{"formula": "hydroxylated α-Al2O3(0001) surface with 15.3 bridging OH groups per nm²", "case": "surface Al atom (bonded to 5 O, and to O of the adsorbate; 0.9 Å below the adsorbate-free surface's top heavy atom) beside the adsorbed product of the step OH* + CF3COOH → O2CCF3* + H2O, surface concentration Γ = 0.73 nm⁻²", "xc": "PBEsol ΔSCF on r²SCAN+rVV10 geometries", "remark": "its lab check passed, but had no case like this; the product may have lower forms", "ΔEB(Al 2p3/2) relative to the substrate line [eV]": 0.25}